DFT results

compound, symmetry, system, theory, result
CsCa2Cr2H11, #139, -, DFT-r2SCAN, antiferromagnetic ordering temperature 17 K; mean-field transition temperature TMF 146 K; paramagnetic Curie temperature θp -173 K; bandwidth of the spin-wave dispersion 20 meV; min. magnon speed 2.2 km s⁻¹
Ba4AlGe3, #25, -, DFT-r2SCAN, electric field gradient (EFG) Vzz at aluminum nuclei 1.41 ×10²¹ V/m²; Al-site field-gradient asymmetry parameter 0.74; size of the Al NMR quadrupolar coupling CQ 4.99 MHz; frequency of the uppermost Al NQR line 1.38 MHz
VMo3Cr4, #47, -, DFT-r2SCAN, paramagnetic Curie temperature θp -509 K; bandwidth of the spin-wave dispersion 1110 meV
10H-SiC, #156, hole-type charge carriers, HSE06 with spin–orbit coupling, Seebeck coefficient α for a doping density of 1e+18/cm³ at 300 K 596 μV K⁻¹; Seebeck coefficient α for a doping density of 1e+19/cm³ at 300 K 399 μV K⁻¹; Seebeck coefficient α for a doping density of 1e+20/cm³ at 300 K 209 μV K⁻¹; Seebeck coefficient α for a doping density of 1e+21/cm³ at 300 K 68 μV K⁻¹
NiAuSe2, #166, 197Au nuclear gamma resonance (NGR) spectrum, DFT-r2SCAN, Au quadrupole splitting -4.19 mm/s; electric field gradient (EFG) Vzz at gold nuclei -39.5 ×10²¹ V/m²; Au-site field-gradient asymmetry parameter 0.00
HfIrGa2, Cmcm, 193Ir Mössbauer spectrum, DFT-r2SCAN, Ir quadrupole splitting 2.83 mm/s; electric field gradient (EFG) Vzz at iridium nuclei 17.5 ×10²¹ V/m²; Ir-site field-gradient asymmetry parameter 0.56
V2CrCo3, #65, -, r²SCAN with spin–orbit coupling, magnetic anisotropy ΔE 0.058 meV per magnetic atom
BaCl4, #2, -, r²SCAN+rVV10 shifted to the HSE06 gap, Abbe number 18